PET-OMAD-S (machine-learned potential) run on RhAs2 in P21/c finished: bulk modulus = 136 GPa
PET-OMAD-S (machine-learned potential) run on orthorhombic ordered MgHf0.5Ti0.5Ag4 in No. 71 finished: energy of formation = -0.1 eV per atom
PET-MAD-S 1.6+D3(BJ) (machine-learned potential) run on monoclinic AgCuGa2Te3S in No. 8, (001)-plane biaxial strain: +1.5% finished: volume = 26 Å³ per atom
SG4 run on tetragonal Rb2PoI6 in No. 87 (remark: doubtful) finished: hole mass (harmonic mean over directions) = 1.088 m_e